{"formula": "C3Ca3Cl2", "sg": "Cmcm", "case": "B_C center (4-fold site), 8.33% B", "xc": "DFT-LDA", "remark": "doubtful", "net spin moment of the cell [μB]": 0.000, "largest spin moment on one atom [μB]": 0.000}
{"formula": "CoNa2O4Sn", "sg": "P2/m", "case": "N_O center (3-fold site), 1 in 16", "xc": "r2SCAN+rVV10", "net spin moment of the cell [μB]": 13, "largest spin moment on one atom [μB]": 2.727}
{"formula": "Al3Ga2N6Sc", "sg": "P3m1", "case": "S_N center (site 4 of 6), 1 in 18", "xc": "r2SCAN meta-GGA", "net spin moment of the cell [μB]": 1, "largest spin moment on one atom [μB]": 0.059}
{"formula": "Br2N3S2V", "sg": "P-1", "case": "S_N× center (site 2 of 3), 32-atom cell", "xc": "r2SCAN meta-GGA", "net spin moment of the cell [μB]": 1}
{"formula": "Ba2Cl6Sr", "sg": "P-62m", "case": "Se_Cl center (12-fold site), 1 in 36", "xc": "AM05", "net spin moment of the cell [μB]": 1, "largest spin moment on one atom [μB]": 0.778}
{"formula": "SSe2TeW2", "sg": "P3m1", "case": "V_W× center (next to 3 Se and 3 Te), 24-atom cell", "xc": "HSE06+D3(BJ)", "remark": "doubtful", "net spin moment of the cell [μB]": 0.000}
{"formula": "BaPbF6", "sg": "R-3m", "case": "neutral F vacancy, 24-atom cell", "xc": "DFT (PBEsol)", "net spin moment of the cell [μB]": 1, "largest spin moment on one atom [μB]": 0.166}
{"formula": "Ruddlesden-Popper O4Sr2Ti", "case": "Mn_Ti center, 1 in 5", "xc": "r2SCAN+rVV10", "net spin moment of the cell [μB]": 3}